Task: estimate the optB86b-vdW on r2SCAN geometries result for Ni impurity in TaSi2 (space group P6_222, no. 180) (rich limits set by the pure elements or spontaneous vacancies, ignoring other compounds) (remark: the same calculation in r2SCAN missed its lab check; this route is in doubt).
Answer: equilibrium activation energy of diffusion by Ta vacancies, from its most stable site (Ta-rich) 10.43 eV and equilibrium activation energy of diffusion by Ta vacancies, from its most stable site (Si-rich) 7.03 eV